DFT results

We ran HSE06 on r2SCAN geometries on an In atom (bonded to 5 O; 2.29 Å from the defect) at an O vacancy holding one H (charge +1; as H on metal; the missing O was bonded to 2 In and 2 Zn; nearest metals Zn at 1.5 Å, In at 2.2 Å, In at 2.3 Å, Zn at 2.3 Å and Zn at 3.4 Å) in amorphous indium gallium zinc oxide with an atomic ratio of In:Ga:Zn = 3:1:1 (remark: such values missed their lab check, which had only other elements; a learned potential made the glass) and found that its indium-115 quadrupolar coupling C_Q is 143 MHz.
When an In atom (bonded to 6 O at 2.11 to 2.32 Å) in amorphous indium gallium zinc oxide with an atomic ratio of In:Ga:Zn = 1:2:1 (defect-free, melt-quenched sample 6) is calculated with HSE06 on r2SCAN geometries (remark: such values missed their lab check, which had only other elements; a learned potential made the glass), the indium-115 quadrupolar coupling C_Q is -223 MHz.
We ran HSE06 on r2SCAN geometries on an In atom (bonded to 6 O at 2.16 to 2.47 Å) in amorphous indium gallium zinc oxide with an atomic ratio of In:Ga:Zn = 1:4:1 (defect-free, melt-quenched sample 4) (remark: such values missed their lab check, which had only other elements; a learned potential made the glass) and found that its indium-115 quadrupolar coupling C_Q is 263 MHz.
We ran HSE06 on r2SCAN geometries on an In atom (bonded to 5 O; 3.64 Å from the defect) at an O vacancy holding two H (charge +2; as one H on metal and a hydroxyl; the missing O was bonded to 3 Ga; nearest metals Ga at 1.8 Å, Ga at 2.3 Å, Ga at 2.7 Å, Ga at 3.0 Å and Ga at 3.0 Å) in amorphous In-Ga oxide (In:Ga = 1:2) (remark: such values missed their lab check, which had only other elements; a learned potential made the glass; the sign means little, as η is near 1) and found that its indium-115 quadrupolar coupling C_Q is 294 MHz.
When an In atom (bonded to 5 O; 3.00 Å from the defect) at an O vacancy holding two H (charge +2; as one H on metal and a hydroxyl; the missing O was bonded to 3 In and 1 Ga; nearest metals Ga at 1.8 Å, In at 2.2 Å, In at 2.5 Å, In at 2.8 Å and In at 3.6 Å) in amorphous indium gallium zinc oxide with an atomic ratio of In:Ga:Zn = 10:1:1 is calculated with LAK on r2SCAN geometries (remark: such values missed their lab check, which had only other elements; a learned potential made the glass; includes a lasting rearrangement of the glass), the indium-115 quadrupolar coupling C_Q is -239 MHz.
When an In atom (with a share of the trapped electrons; neighbours O at 2.13, 2.16, 2.41 and 2.50 Å; nearest metal In at 2.92 Å; 2.57 Å from the defect) at interstitial H (charge -1; as a hydroxyl; nearest metals Ga at 2.4 Å, Ga at 2.5 Å, In at 2.6 Å, Ga at 2.7 Å and In at 2.9 Å) in amorphous indium gallium zinc oxide with an atomic ratio of In:Ga:Zn = 2:3:1 is calculated with HSE06 on r2SCAN geometries (remark: such values missed their lab check, which had only other elements; a learned potential made the glass; it may ionize in a larger cell; metals trap two of the electrons, and in HSE06 such forms are almost never as stable as charge +1), the indium-115 quadrupolar coupling C_Q is 278 MHz and the asymmetry parameter η of the electric field gradient tensor is 0.81.
When an In atom (bonded to 5 O; 2.45 Å from the defect) at an O vacancy (charge 0; the missing O was bonded to 4 In; nearest metals In at 1.9 Å, In at 2.0 Å, In at 2.4 Å, In at 2.5 Å and In at 3.6 Å) in amorphous In2O3 is calculated with HSE06 on r2SCAN geometries (remark: such values missed their lab check, which had only other elements; a learned potential made the glass; it may ionize in a larger cell), the indium-115 quadrupolar coupling C_Q is 188 MHz.
When an In atom (bonded to 5 O; 3.12 Å from the defect) at an O vacancy with one H 4.1 Å away (charge -1; as H on metal; the missing O was bonded to 2 In and 2 Zn; the metals nearest to the vacant site are Zn at 1.6 Å, In at 1.8 Å, In at 2.5 Å, In at 3.1 Å and Zn at 3.3 Å) in amorphous ternary oxide containing indium and zinc in a mole ratio of 1 to 1 is calculated with LAK on r2SCAN geometries (remark: such values missed their lab check, which had only other elements; a learned potential made the glass; metals trap two of the electrons, and in HSE06 such forms are almost never as stable as charge +1), the indium-115 quadrupolar coupling C_Q is 244 MHz.